{"formula": "otherwise H-covered Ge(001)-2×1", "case": "reaction PH2* + H* → PH* + H2(g) (elimination from an adsorbed fragment; the group's H leaves with the other site's H) at the two atoms of one dimer (Ge-PH2 and Ge-H), 2.56 nm² cell", "xc": "RPBE//r2SCAN+rVV10", "remark": "not checked against measurements", "barrier height [eV]": 1.81, "overall reaction barrier, maximum energy rise from any state to a subsequent state, including product desorption [eV]": 1.81}
{"formula": "otherwise H-covered Ge(001)-2×1", "case": "reaction B2H6(g) → BH3* + BH3(g) (dissociative adsorption; one BH3 stays on the Ga atom) at the two atoms of one dimer (bare Ge and bare Ga), 2.56 nm² cell", "xc": "HSE06-D3(BJ)//r2SCAN+rVV10 with a ωB97M-V cluster correction", "remark": "r2SCAN+rVV10 missed its lab check on barriers; the products lie above the transition state; the saddle covers only part of the step", "activation barrier relative to the adsorbed state [eV]": 0.65, "transition-state energy relative to the separated reactants [eV]": 0.26, "overall reaction barrier, maximum energy rise from any state to a subsequent state, including product desorption [eV]": 0.98}
{"formula": "glassy ZnSnO₃", "case": "reaction Zn-O + H2O → Zn-OH + H-O of one molecule with one Zn-O bond, at one 2.06 Å bond picked as typical, with the attacked Zn bonded to 4 O, and the leaving O to 3 Zn and 1 Sn at angles of 86°, 109° and 118° to the bond", "xc": "PBE0-D3(BJ) on r2SCAN+rVV10 geometries", "remark": "barely checked against measurements; a learned potential made the glass; other bonds change too; probably about 0.2 eV too low, to judge by coupled cluster on molecules; the search is unsure in glasses with a metal; includes the molecule's move from another atom, where it may react more easily", "activation barrier ΔE‡ referenced to the molecule's most stable precursor state at the bond [eV]": 0.27}
{"formula": "(0001) surface of β-Si₃N₄ covered with NH₂ (6.0 nm⁻²) and NH (6.0 nm⁻²)", "case": "reaction N-H* + Ge(OEt)4 → N-Ge(OEt)3* + EtOH (first ligand exchange), 1.50 nm² cell", "xc": "rev-vdW-DF2//r2SCAN+rVV10", "remark": "r2SCAN+rVV10 missed its lab check on barriers", "energy barrier relative to the adsorbed reactants [eV]": 0.52, "transition-state energy relative to the separated reactants [eV]": -0.27, "reverse energy barrier from the product state before desorption [eV]": 0.45, "effective barrier with desorption included (largest climb from any state to a later one along the reaction path) [eV]": 0.52}
{"formula": "clean Si(001)-2×1", "case": "reaction GeH3CH3(g) → GeH2CH3* + H* (dissociative adsorption) at neighbouring atoms of two dimers in one row (bare Si and bare Si), 2.36 nm² cell", "xc": "r2SCAN+rVV10", "remark": "this method missed its lab check on barriers", "activation barrier relative to the adsorbed state [eV]": 0.46}
{"formula": "α-cristobalite SiO2(101) with 4.9 NH2 per nm²", "case": "reaction N-H* + BCl3 → N-BCl2* + HCl (first ligand exchange), 1.63 nm² cell", "xc": "r2SCAN+rVV10", "remark": "this method missed its lab check on barriers; the surface is metastable, as it has a lower form", "energy barrier relative to the adsorbed reactants [eV]": 0.62, "transition-state energy relative to the separated reactants [eV]": -0.98, "reverse energy barrier from the product state before desorption [eV]": 0.20, "effective barrier with desorption included (largest climb from any state to a later one along the reaction path) [eV]": 1.01}
{"formula": "hydroxylated (010) surface of β-Ga₂O₃ with terminal and bridging OH densities of 5.8 and 5.8 nm⁻², respectively", "case": "reaction O-GaEt2* + H2O2 → O-GaEt(OEt)* + H2O (oxidant's insertion; following O-H* + GaEt3 → O-GaEt2* + C2H6; the grafted Ga is bonded to one O and one OH of the surface), 1.37 nm² cell", "xc": "ωB97M-V//r2SCAN+rVV10", "remark": "not checked against measurements; a higher saddle may lie on the way; a lower path may exist; a structure isn't fully relaxed; the barrier may be largely the molecule's release from another site", "activation barrier relative to the adsorbed state [eV]": 2.06, "transition-state energy relative to the separated reactants [eV]": 0.94, "energy barrier of the reverse surface reaction, from adsorbed products [eV]": 5.89}
{"formula": "Si0.5Ge0.5(100)-(2×1), with one F on each dimer atom", "case": "etch step F2(g) → F (on a further Si and a further Ge) + F (on a further Si), with the surface's Si-Ge parted (the first reaction of F2 near the Si-Ge dimer bond of (*GeF)(*Si)2SiF), near the site: one Ge that starts bonded to F at 1.75, Si at 2.40, Si at 2.47 and Ge at 2.44 Å, 1.22 nm² cell", "xc": "r2SCAN+rVV10", "remark": "this method missed its lab check on barriers; another bond may react more easily; one random arrangement of the alloy", "activation barrier relative to the adsorbed reactants [eV]": 0.06, "transition-state energy relative to the separated reactants [eV]": -0.20, "activation energy of the reverse reaction [eV]": 5.44, "ΔE‡_overall (maximum of E_j − E_i with state j after state i) [eV]": 0.06}
{"formula": "pristine (110) facet of InP", "case": "reaction SbH3(g) → SbH2* + H* (dissociative adsorption; SbH2 goes to the In atom and H to the P atom) at two bonded surface atoms (bare In and bare P), 1.47 nm² cell", "xc": "HSE06-D3(BJ)//r2SCAN+rVV10", "remark": "r2SCAN+rVV10 missed its lab check on barriers", "energy barrier relative to the adsorbed reactants [eV]": 1.02, "transition-state energy relative to the separated reactants [eV]": 0.15, "reverse barrier height [eV]": 1.58}
{"formula": "clean GaN(10-10) with its in-plane lattice constants changed by −1.5%", "case": "reaction NH3(g) → NH2* + H* (dissociative adsorption; NH2 goes to the Ga atom and H to the N atom) at two bonded surface atoms (bare Ga and bare N), 1.28 nm² cell", "xc": "r2SCAN+rVV10", "remark": "this method missed its lab check on barriers", "activation barrier relative to the adsorbed state [eV]": 0.89, "transition-state energy relative to the separated reactants [eV]": -0.82}
{"formula": "hydroxylated ZnO (wurtzite) (0001), 5.6 bridging OH/nm^2", "case": "reaction O-H* + SnMe4 → O-SnMe3* + CH4 (first ligand exchange), 1.08 nm² cell", "xc": "RPBE//r2SCAN+rVV10", "remark": "r2SCAN+rVV10 missed its lab check on barriers; the polar slab has an unscreened field", "activation barrier, largest rise from a minimum to a saddle [eV]": 1.12, "reverse activation barrier, largest minimum-to-saddle rise [eV]": 1.51}
{"formula": "hydroxyl-terminated hexagonal La₂O₃(0001) with a surface OH density of 10.0 nm⁻²", "case": "reaction O-H* + O-La(iPrCp)2* → (O)2La(iPrCp)* + iPrCpH (later ligand exchange; following O-H* + La(iPrCp)3 → O-La(iPrCp)2* + iPrCpH; the grafted La is bonded to one O and two OH of the surface), 1.20 nm² cell", "xc": "ωB97M-V//r2SCAN+rVV10", "remark": "r2SCAN+rVV10 missed its lab check on barriers", "barrier height [eV]": 1.08, "energy barrier of the reverse surface reaction, from adsorbed products [eV]": 0.20, "overall reaction barrier, maximum energy rise from any state to a subsequent state, including product desorption [eV]": 2.00}
{"formula": "unpassivated Cu(110) surface", "case": "reaction H2O → OH* + H* (dissociative adsorption), 1.08 nm² cell", "xc": "r2SCAN+rVV10", "remark": "this method missed its lab check on barriers", "activation barrier relative to the adsorbed state [eV]": 0.74, "transition-state energy relative to the separated reactants [eV]": 0.12, "reverse reaction barrier [eV]": 0.98}
{"formula": "otherwise clean AlN(10-10) surface", "case": "reaction SiH2Cl2(g) + NH2* → NH(SiH2Cl)* + HCl(g) (exchange with a surface group; the two bonds swap partners) at a surface Al atom, a neighbouring N bears H, 1.23 nm² cell", "xc": "rev-vdW-DF2//r2SCAN+rVV10", "remark": "not checked against measurements; no saddle was found; the reference surface relaxed to a lower form; the surface rearranged as it relaxed", "energy barrier relative to the adsorbed reactants [eV]": 3.09}
{"formula": "hydroxylated m-HfO₂(-111), OH_t = 2.3 nm⁻² and OH_br = 2.3 nm⁻² (t = terminal, br = bridging)", "case": "reaction O-H* + SiMe3Cl → O-SiMe3* + HCl (first ligand exchange), 1.31 nm² cell", "xc": "RPBE//r2SCAN+rVV10", "remark": "r2SCAN+rVV10 missed its lab check on barriers; a lower path may exist; the saddle may be that of another motion", "activation barrier, largest rise from a minimum to a saddle [eV]": 0.98}
{"formula": "F-terminated m-ZrO₂(-111) (18.0 F nm⁻²)", "case": "ligand transfer F* + AlCl(CH3)2 → CH3* + AlFCl(CH3), which hands CH3 to a top Zr atom (originally bonded to 5 F and 3 O; already with 2 CH3 in place of as many F), 1.33 nm² cell", "xc": "rev-vdW-DF2//r2SCAN+rVV10", "remark": "r2SCAN+rVV10 missed its lab check on barriers; a higher saddle may lie on the way; a surface atom is also pulled from its site; the barrier may be largely the molecule's release from another site; the starting surface has a lower form; the surface is metastable, as it has a lower form", "activation barrier relative to the adsorbed state [eV]": 1.35, "transition-state energy relative to the separated reactants [eV]": 0.22, "transition-state energy relative to the adsorbed products [eV]": 1.11, "overall activation energy with desorption included, taken as the largest climb from any state to a later one [eV]": 2.11}
{"formula": "diamond(001)-2×1 with H on all other surface sites", "case": "reaction CH3* + H* → CH4(g) (recombinative desorption) at the two atoms of one dimer (C-CH3 and C-H), 1.01 nm² cell", "xc": "rev-vdW-DF2//r2SCAN+rVV10", "remark": "r2SCAN+rVV10 missed its lab check on barriers; a higher saddle may lie on the way; the saddle covers only part of the step", "barrier height [eV]": 3.97, "energy barrier of the reverse surface reaction, from adsorbed products [eV]": 1.27}
{"formula": "Ru(10-10) with 1.1 Cl per nm² on its terrace", "case": "etch step *RuO3 + *Cl → RuO3Cl(g) (the Ru is an adatom, and takes Cl from the terrace), 0.92 nm² cell", "xc": "rev-vdW-DF2//r2SCAN+rVV10", "remark": "not checked against measurements; its electronic state is in doubt; r2SCAN+rVV10's magnetism here may be an artefact; the saddle may be that of another motion", "activation energy barrier [eV]": 0.52, "transition-state energy relative to the adsorbed products [eV]": 0.38}
{"formula": "a-SiO₂ with OH:Si = 1:6 (Si₃₆O₇₅H₆ cell)", "case": "reaction Si-OH + CH3OH → Si-OCH3 + H2O of one molecule with one Si-OH bond, at one 1.61 Å bond picked for a low transition state, with the attacked Si bonded to 4 O, and the leaving O to 1 H and 1 Si at an angle of 121° to the bond", "xc": "rev-vdW-DF2 on r2SCAN+rVV10 geometries", "remark": "barely checked against measurements; the glass is a bond-switching model; probably about 0.2 eV too low, to judge by coupled cluster on molecules; the highest of 2 saddles", "activation barrier ΔE‡ referenced to the molecule's most stable precursor state at the bond [eV]": 1.14}
{"formula": "amorphous Ta₂O₅ with a surface OH concentration of 4.7 per nm²", "case": "reaction O-H* + O-AlMe(OiPr)* → (O)2Al(OiPr)* + CH4 (later ligand exchange; following O-H* + AlMe2(OiPr) → O-AlMe(OiPr)* + CH4; the grafted Al is bonded to one O and one OH of the surface), 1.27 nm² cell", "xc": "HSE06-D3(BJ)//r2SCAN+rVV10", "remark": "r2SCAN+rVV10 missed its lab check on barriers; may be largely strain; one patch of a glass that a learned potential made", "barrier height [eV]": 0.93, "energy barrier of the reverse surface reaction, from adsorbed products [eV]": 1.51}
{"formula": "Ta(110) whose terrace holds 4.9 Cl atoms per nm²", "case": "etch step *TaCl2 + *Cl → TaCl3(g) (the Ta is an adatom, and takes Cl from the terrace), 1.23 nm² cell", "xc": "r2SCAN+rVV10", "remark": "not checked against measurements; a higher saddle may lie on the way", "activation energy barrier [eV]": 0.42, "overall activation energy with desorption included, taken as the largest climb from any state to a later one [eV]": 5.09}
{"formula": "unpassivated Pt(111) surface", "case": "reaction Et* → CH2=CH2* + H* (ligand's decomposition on a metal; following C2H6 → Et* + H), 1.07 nm² cell", "xc": "RPBE//r2SCAN+rVV10", "remark": "its electronic state is in doubt", "barrier height [eV]": 0.87, "reverse reaction barrier [eV]": 0.89}
{"formula": "glassy La₂Hf₂O₇", "case": "reaction La-O + H2O → La-OH + H-O of one molecule with one La-O bond, at one 2.42 Å bond picked for a low transition state, with the attacked La bonded to 6 O, and the leaving O to 1 Hf and 2 La at angles of 104° and 131° to the bond", "xc": "r2SCAN+rVV10", "remark": "barely checked against measurements; a learned potential made the glass; other bonds change too; probably about 0.2 eV too low, to judge by coupled cluster on molecules; the search is unsure in glasses with a metal; next to no barrier is left with zero-point energy; the attacked bond doesn't fully break", "activation barrier ΔE‡ referenced to the molecule's most stable precursor state at the bond [eV]": 0.08}
{"formula": "(0001) surface of α-Al₂O₃, hydroxylated with 15.3 bridging OH per nm²", "case": "reaction O-H* + Ti(OEt)4 → O-Ti(OEt)3* + EtOH (first ligand exchange), 1.37 nm² cell", "xc": "r2SCAN+rVV10", "remark": "this method missed its lab check on barriers", "energy barrier relative to the adsorbed reactants [eV]": 0.42, "transition-state energy relative to the separated reactants [eV]": -1.23, "reverse energy barrier from the product state before desorption [eV]": 0.63, "effective barrier with desorption included (largest climb from any state to a later one along the reaction path) [eV]": 0.94}
{"formula": "B- and P-doped silica glass with B:P:Si = 3:2:14 (simulated as Si₂₈B₆P₄O₇₅)", "case": "reaction Si-O + CH3OH → Si-OCH3 + H-O of one molecule with one Si-O bond, at one 1.66 Å bond picked for a low transition state, with the attacked Si bonded to 4 O, and the leaving O to 1 P and 1 Si at an angle of 123° to the bond", "xc": "r2SCAN+rVV10", "remark": "barely checked against measurements; the glass is a bond-switching model; other bonds change too; probably about 0.2 eV too low, to judge by coupled cluster on molecules; a higher saddle may lie on the way", "activation barrier ΔE‡ referenced to the molecule's most stable precursor state at the bond [eV]": 0.64}
{"formula": "LiF (100) surface", "case": "ligand transfer F* + Zn(C2H5)2 → C2H5* + ZnF(C2H5), which hands C2H5 to a top Li atom (originally bonded to 5 F), 1.18 nm² cell", "xc": "RPBE//r2SCAN+rVV10", "remark": "r2SCAN+rVV10 missed its lab check on barriers; no saddle was found", "activation barrier relative to the adsorbed state [eV]": 2.25}
{"formula": "clean (10-10) face of GaN in which one magnesium atom occupies the nearest like surface site sharing no bond with the reaction site", "case": "reaction Ga(CH3)3(g) → Ga(CH3)2* + CH3* (dissociative adsorption; Ga(CH3)2 goes to the N atom and CH3 to the Ga atom) at two bonded surface atoms (bare Ga and bare N), 1.32 nm² cell", "xc": "r2SCAN+rVV10", "remark": "this method missed its lab check on barriers; a lower path may exist", "activation barrier relative to the adsorbed state [eV]": 0.06, "transition-state energy relative to the separated reactants [eV]": -1.81, "reverse reaction barrier [eV]": 0.60}
{"formula": "ZrF₄ (β polymorph), (-111) surface", "case": "ligand transfer F* + In(CH3)3 → CH3* + InF(CH3)2, which hands CH3 to a top Zr atom (originally bonded to 6 F), 1.80 nm² cell", "xc": "RPBE//r2SCAN+rVV10", "remark": "r2SCAN+rVV10 missed its lab check on barriers; a higher saddle may lie on the way; a ligand has nearly transferred in the adsorbed state; a lower path may exist; the barrier may be largely the molecule's release from another site; the saddle may be that of another motion", "activation barrier relative to the adsorbed state [eV]": 0.16}
{"formula": "amorphous HfOF2", "case": "ligand transfer F* + SiCl2(CH3)2 → Cl* + SiFCl(CH3)2, which hands Cl to a top Hf atom (originally bonded to 6 F), 1.39 nm² cell", "xc": "HSE06-D3(BJ)//r2SCAN+rVV10", "remark": "r2SCAN+rVV10 missed its lab check on barriers; one site of one small amorphous model; the barrier may be largely the molecule's release from another site", "activation barrier relative to the adsorbed state [eV]": 1.06, "transition-state energy relative to the separated reactants [eV]": 0.15, "transition-state energy relative to the adsorbed products [eV]": 0.90}
{"formula": "H-saturated 3C-SiC(001) (2×1) surface", "case": "reaction SiH4(g) + H* → SiH3* + H2(g) (exchange with a surface group; the molecule's Si atom gives one of its own H atoms to the leaving group, and takes the surface's) at a surface Si atom, 1.52 nm² cell", "xc": "HSE06-D3(BJ)//r2SCAN+rVV10", "remark": "not checked against measurements", "activation barrier relative to the adsorbed state [eV]": 2.39, "transition-state energy relative to the separated reactants [eV]": 2.14, "energy barrier of the reverse surface reaction, from adsorbed products [eV]": 2.20, "overall reaction barrier, maximum energy rise from any state to a subsequent state, including product desorption [eV]": 2.39}
{"formula": "unpassivated clean GaSb(110) surface", "case": "reaction Si2H6(g) → SiH3* + SiH3* (dissociative adsorption; SiH3 goes to the Sb atom and SiH3 to the Ga atom) at two bonded surface atoms (bare Ga and bare Sb), 1.58 nm² cell", "xc": "ωB97M-V//r2SCAN+rVV10", "remark": "r2SCAN+rVV10 missed its lab check on barriers", "activation barrier relative to the adsorbed state [eV]": 1.79, "transition-state energy relative to the separated reactants [eV]": 1.13, "reverse reaction barrier [eV]": 2.13, "overall barrier height, largest energy difference between any state and a later, higher one [eV]": 1.79}